Simulation summary

- bare Ru(0001) surface, reaction C3H8N* + H2O → NMe3 + OH* at a full inhibitor layer of trimethylamine (bound by NMe3 → C3H8N* + ½ H2; 3.2 per nm²), 1.57 nm² periodic slab model: r2SCAN+rVV10 zero-point energy correction to the transition-state energy relative to the separated reactants -0.03 eV